Computed values

Q: What does r²SCAN with HSE06 band edges give for Re substituting for In (Re_In) in InAl3As4 (P-43m, #215) (ordered alloy, at the chemical-potential limit that minimizes the defect formation energy, μ_Re = 0 eV and μ_In = -0.62 eV referenced to the elements) (remark: not checked against measurements)?
A: The defect formation energy of the -3 charge state for E_F at the valence band edge is 9.77 eV and the formation energy for E_F in the middle of the band gap is 2.87 eV.

Q: What does r²SCAN with HSE06 band edges give for Pt substituting for Zr (Pt_Zr) in HfZrO4 (P2_1, #4) (ordered alloy, at the chemical-potential limit that minimizes the defect formation energy, μ_Pt = 0 eV and μ_Zr = -9.04 eV referenced to the elements) (remark: not checked against measurements)?
A: The defect formation energy of the -3 charge state for E_F at the valence band edge is 11.93 eV, the defect formation energy of the -4 charge state for E_F at the valence band edge is 15.40 eV and the formation energy for E_F in the middle of the band gap is 1.51 eV.

Task: estimate the r²SCAN with HSE06 band edges result for Cu substituting for Al (Cu_Al) in InAlP2 (P-4m2, #115) (at the chemical-potential limit giving the lowest formation energy, Δμ(Cu) = -0.08 eV, Δμ(Al) = -1.28 eV (elemental references)) (remark: the defect may not keep this charge in a larger cell; an unsure finite-size correction; not checked against measurements).
Answer: defect formation energy of the +4 charge state for E_F at the valence band edge 2.63 eV

Task: estimate the r²SCAN with HSE06 band edges result for Ga on Nb's site in B-Nb2O5 (C2/c) (in the growth that favours it most, with chemical potentials relative to the elements of -3.64 eV for Ga and -7.36 eV for Nb) (remark: not checked against measurements).
Answer: defect formation energy of the 0 charge state for E_F at the valence band edge 3.58 eV

Task: estimate the r²SCAN with HSE06 band edges result for Sc substituting for Al (Sc_Al) in GaAl3P4 (P-43m, #215) (ordered alloy, at the chemical-potential limit that minimizes the defect formation energy, μ_Sc = -3.39 eV and μ_Al = -1.49 eV referenced to the elements) (remark: not checked against measurements).
Answer: defect formation energy of the 0 charge state for E_F at the valence band edge 1.69 eV, defect formation energy of the -1 charge state for E_F at the valence band edge 4.31 eV and formation energy for E_F in the middle of the band gap 1.69 eV

Task: estimate the r²SCAN with HSE06 band edges result for P substituting for Se (P_Se) in MgZn7Se8 (F-43m, #216) (ordered alloy, 16e Wyckoff site, Zn3Mg1 coordination, average bond length 2.47 Å, defect-favouring growth limit, μ_P = -0.4 eV and μ_Se = -1.5 eV referenced to the pure elements) (remark: not checked against measurements).
Answer: defect formation energy of the +2 charge state for E_F at the valence band edge 1.41 eV, defect formation energy of the +1 charge state for E_F at the valence band edge 1.34 eV, defect formation energy of the -1 charge state for E_F at the valence band edge 2.04 eV and formation energy for E_F in the middle of the band gap 0.80 eV

Q: What does r²SCAN+rVV10 with HSE06 band edges give for Sr substituting for Sb (Sr_Sb) in orthorhombic Sb2Se3 (Pnma, #62) (4c site, 6 Se neighbors, mean distance 2.95 Å, chemical potentials giving the lowest formation energy: Δμ(Sr) = -4.87 eV, Δμ(Sb) = -0.71 eV (elemental references)) (remark: not checked against measurements)?
A: The defect formation energy of the +1 charge state for E_F at the valence band edge is 0.39 eV, the defect formation energy of the 0 charge state for E_F at the valence band edge is 0.97 eV, the defect formation energy of the -1 charge state for E_F at the valence band edge is 0.98 eV and the formation energy for E_F in the middle of the band gap is 0.27 eV.

Q: What does HSE06 hybrid DFT give for interstitial Cr in Aurivillius-phase SrBi2Ta2O9 (Cmc21) (with the pure elements as reservoirs) (remark: a lower state may be missing; an unsure finite-size correction; a hybrid suits this metal reservoir poorly; not checked against measurements)?
A: The defect formation energy of the +6 charge state for E_F at the valence band edge is -11.90 eV.